The band of the O-C stretch of CH3 bonded to O (one mode per cell) at the reacting site after the step O-H* + Hf(MeCp)2Me(OMe) → O-Hf(MeCp)Me(OMe)* + MeCpH on α-cristobalite SiO2(101) with 4.9 single silanols per nm² (1.6 nm² cell) was studied in DFT-PBEsol (remark: the product may have lower forms), where its average bond length for the stretching mode equals 1.412 Å.